Computed values

r²SCAN on HSE06 geometries gives a palladium-on-zirconium substitution in monoclinic zirconium oxide (space group P2<sub>1</sub>/c) (charge +2, spin 1, about C1 symmetry, nucleus: O with 3 Zr at 2.17 to 2.25 Å, 2.61 Å from the atom with the most spin) (remark: a lower, rearranged state exists; in a test radical the isotropic part was over 25% off the all-electron value) an a<sub>iso</sub>(¹⁷O) of -45.1 MHz and an anisotropic ¹⁷O hyperfine coupling constant b (A∥ = a + 2b) of -56.1 MHz.
r²SCAN+rVV10 on rev-vdW-DF2 geometries predicts that an ordered monolayer of the thiol C12H10S (R-SH → RS* + H*, R = biphenyl-4-yl, H* on a surface anion) on bare wurtzite ZnO(10-10) (2.98 molecules per nm², 1 per cell) (remark: this kind of calculation missed its lab check; such changes were mostly too negative) has a ΔΦ (vacuum level shift, no band bending) of -0.63 eV.